First-principles data

Crystal, Symmetry, Case, Theory, Remark, Net spin on all the Hf atoms [electrons], Net spin on all the O atoms [electrons], Net spin on all the Ti atoms [electrons]
HfO2, Pca21, "Ti on Hf's site next to a vacancy of O, charge -2, spin 1, on the O site with 4 Hf at a mean 2.18 Å, about C1 symmetry", PBEsol on HSE06 geometries, the electron may be partly the host's own, 0.27, 0.31, 1.42